DFT results

HSE06 predicts that B incorporated on the C sublattice (B(C)) in Hf2ZnC in #194 (sublattice concentration 1/8) has an electronic DOS in a window of about ±0.4 eV centered on the Fermi energy of 0.431 states/eV per atom. HSE12s+SOC gives the (010) face of Ba6PtS5 in #12 (t_film = 6.7 Å) a theoretical E_gap of 1.58 eV. HSE06 gives MgYPd5P2 in #123 a theoretical E_gap of 0.00 eV. r²SCAN+D3(BJ) predicts that AuAsTe in #29 has an a of 6.046 Å, a unit cell dimension b of 8.236 Å and a c-axis lattice parameter of 6.198 Å. r²SCAN+D3(BJ) gives a two-dimensional (2D) nanosheet of NiTe (nickel(II) telluride) in #160 (2 ML) a cleaving energy of 0.64 J m-2. HSE06 gives the (001) face of LaFeAl4 in #51 (t_film = 6.9 Å) an electronic DOS in a window of about ±0.2 eV centered on the Fermi energy of 0.409 states/eV per atom, a DOS spin polarization near EF of -41.03 % and a maximum atom-resolved spin moment of 2.430 Bohr magnetons. PET-OMat-S (machine-learned potential) predicts that Sn substituting for Pd in B2 MnPd in Pm-3m (1 in 16) (remark: not the ground state) has a ΔE_sub of 0.99 eV. r²SCAN+SOC predicts that LiMgWPd9 in #139 has a volume of 14.9 Å3/atom. r²SCAN gives a (001) thin film of Zr2C (dizirconium carbide) (thickness ≈ 9 Å, Hf substituted for the outermost Zr) a WF of 3.65 eV. r²SCAN+rVV10 predicts that Ag2WSe4 in #121 has a volume of 26.6 Å3/atom. r²SCAN+D4 gives Si35C34O in #143 (remark: doubtful: the cell isn't fully relaxed) a theoretical maximum gap around the Fermi energy of 1.735 eV and a theoretical E_LUMO − E_HOMO of 0.450 eV. PBEsol+SOC predicts that the (010) face of GdNbO4 (gadolinium niobate) in #15 (t_film = 5.5 Å) has a maximum atom-resolved spin moment of 6.738 Bohr magnetons and a magnitude of the largest atomic orbital magnetic moment of 0.017 Bohr magnetons. r²SCAN predicts that Cd incorporated on the Mg sublattice (Cd(Mg)) in MgScIrPt in #99 (sublattice concentration 1/8) has a ΔE_sub of 1.08 eV. HSEsol predicts that a two-dimensional (2D) nanosheet of Bi4Sb2Se4Te5 in #8 (1-layer) (remark: doubtful) has an electron affinity of 4.58 eV. r²SCAN gives a neutral Pd vacancy in BaPd2Al in R-3m (52-atom cell) an electronic DOS in a window of about ±0.4 eV centered on the Fermi energy of 0.453 states/eV per atom. HSE06 predicts that Ga2Si2O7 in #12 has a theoretical E_gap of 5.73 eV. r²SCAN gives the (100) face of PtNi2Cu5 in #139 (t_film = 5.4 Å) an electronic DOS in a window of about ±0.2 eV centered on the Fermi energy of 0.677 states/eV per atom, a DOS spin polarization near EF of -56.25 % and a maximum atom-resolved spin moment of 0.608 Bohr magnetons. r²SCAN+D3(BJ) predicts that a neutral Cu monovacancy (V(Cu)) (9-fold site) in YCu2Zn in #62 (32-site supercell) has an electronic DOS in a window of about ±0.4 eV centered on the Fermi energy of 0.498 states/eV per atom. PBEsol gives B4As3P in P-43m (remark: doubtful) a mean high-frequency relative permittivity of 9.797 and a directionally averaged long-wavelength refractive index of 3.130. PBEsol gives a (11-20) film of FrLuS2 (about 8 Å thick (on the ordered crystal's own axes), with Cs for the outermost Fr) a theoretical E_gap of 2.34 eV. HISS gives Ga5As3Se3 in #25 a Debye temperature from elastic constants of 293.5 K. HSE06 gives the (010) face of La3PdGe3 in #44 (t_film = 10.8 Å) a WF of 3.51 eV. PBEsol+DMFT gives trirutile WV2O6 a max. long-lived d moment (PM state) of 1.908 Bohr magnetons and a largest instantaneous d-shell moment m_inst of 2.151 Bohr magnetons. PBEsol+SOC predicts that a neutral Al monovacancy (V(Al)) (site 2 of 4) in ScAl2N3 in #156 (48-site supercell) has a net μ_spin per cell of 3 Bohr magnetons, a maximum atom-resolved spin moment of 0.470 Bohr magnetons and a magnitude of the largest atomic orbital magnetic moment of 0.000 Bohr magnetons. MACE-MPA-0 (machine-learned potential) gives Ag2BiAlS4 in Pmn21 a bulk modulus B0 of 33 GPa. PBEsol gives Na3LiTi4Ir4Sn4 in #215 a G_Hill of 64.70 GPa, an E_Hill of 168.7 GPa, a Γ-point frequency of the computational cell's topmost phonon branch of 397.9 1/cm, a median optical excitation energy of 2.684 eV, a ΔH_mix relative to LiTiIrSn (F-43m) and NaTiIrSn (F-43m) of 5.454 meV atom⁻¹ and a Voigt-Reuss-Hill Poisson ratio ν_VRH of 0.303. vdW-DF gives RuRh2Co in R-3m a magnetic moment per atom of 0.45 μB/atom. HSE06 gives the (010) face of Cs2BaSn2S4 in #12 (t_film = 6.2 Å) a theoretical minimum direct band gap of 2.403 eV. MACE-MPA-0 (machine-learned potential) predicts that WCo4Al in #164 has a stiffness matrix element C44 of 59.50 GPa, a Voigt-Reuss-Hill Poisson ratio ν_VRH of 0.334, a vL (polycrystal) of 5.358 km/s, an aggregate shear-wave velocity VS of 2.676 km/s and a Debye temperature from elastic constants of 391.5 K. N12 predicts that P incorporated on the N sublattice (P(N)) (site 2 of 4) in Ga5N4As in #160 (sublattice concentration 1/16) (remark: doubtful: it includes the strain energy of another functional's geometry) has a ΔE_sub of 1.05 eV. r²SCAN+D3(BJ) predicts that O incorporated on the N sublattice (O(N)) (site 3 of 4) in Hf3Ti5N8 in #166 (4.17% O substitution) has an electronic DOS in a window of about ±0.4 eV centered on the Fermi energy of 0.369 states/eV per atom. PBEsol predicts that the (11-20) surface of LiBaP in P63/mmc (6.7 Å film) has a surface energy σ of 0.85 J m-2.